{"compound": "SrAg2Se2", "space_group": "No. 164", "method": "vdW-DF3-opt1", "shear modulus (Hill average) [GPa]": 18.41, "Young's modulus (Hill average) [GPa]": 49.93, "elastic constant C11 [GPa]": 92.25, "elastic constant C12 [GPa]": 43.34, "elastic constant C13 [GPa]": 40.33}
{"compound": "TaFe2Rh", "space_group": "No. 139", "method": "MACE-MPA-0 (machine-learned potential)", "bulk modulus [GPa]": 180}
{"compound": "Ca2Rh3Ni", "space_group": "No. 166", "system": "+1% uniaxial strain along [1-100]", "method": "HSE06", "volume [Å³/atom]": 17}
{"compound": "ordered K3AuI0.5Br1.5", "space_group": "No. 5", "method": "HISS", "remark": "without LO-TO splitting", "highest zone-center phonon frequency [cm-1]": 134}
{"compound": "Ca2Au2SeTeF2", "space_group": "No. 99", "method": "SevenNet-0 (machine-learned potential)", "formation energy [eV/atom]": -1.8}
{"compound": "Au6Ag", "space_group": "No. 123", "method": "PBEsol", "formation energy [eV/atom]": 0.1}
{"compound": "La2NbAsO8", "space_group": "I-4m2", "system": "-1% biaxial strain in the (100) plane", "method": "BEEF-vdW", "energy relative to the unstrained cell [meV/atom]": 2.798, "mean in-plane stress, positive in tension [GPa]": -2.568}
{"compound": "Zn3Cd2HgTe6", "space_group": "No. 156", "method": "PBEsol", "remark": "without LO-TO splitting", "highest zone-center phonon frequency [cm-1]": 191}
{"compound": "In2Al3As2Sb3", "space_group": "Imm2", "method": "PBEsol", "volume [Å³/atom]": 29}
{"compound": "TePBr", "space_group": "P3m1", "method": "LDA", "remark": "without LO-TO splitting", "highest zone-center phonon frequency [cm-1]": 338}
{"compound": "Zr2VC3", "space_group": "P4/mmm", "method": "PBEsol+DMFT", "largest lasting moment of a d shell in the paramagnet [μB]": 0.197, "largest instantaneous moment of a d shell [μB]": 1.766, "mass enhancement of the quasiparticles": 1.169}
{"compound": "Tl2AgRhH6", "space_group": "No. 164", "method": "HISS", "computed band gap [eV]": 2.6}
{"compound": "MgMoRuIr", "space_group": "No. 216", "method": "PBEsol", "density of states within about 0.2 eV of the Fermi level [states/eV per atom]": 1.228, "mean Fermi velocity [10⁵ m/s]": 2.139, "elastic constant C11 [GPa]": 227.1, "elastic constant C12 [GPa]": 243.1, "elastic constant C44 [GPa]": 99.70}
{"compound": "In4BiSb2Se", "space_group": "No. 121", "system": "+2% biaxial strain in the (100) plane, other dimensions held", "method": "r2SCAN", "remark": "without LO-TO splitting", "highest zone-center phonon frequency [cm-1]": 157}
{"compound": "MgCdZnSe3", "space_group": "No. 186", "method": "PBEsol", "bulk modulus [GPa]": 53}
{"compound": "HfPt2Au", "space_group": "No. 139", "system": "+1% biaxial strain in the (001) plane", "method": "HISS+SOC", "density of states within about 0.2 eV of the Fermi level [states/eV per atom]": 0.231, "mean Fermi velocity [10⁵ m/s]": 8.362, "energy relative to the unstrained cell [meV/atom]": 3.057, "mean in-plane stress, positive in tension [GPa]": 2.757}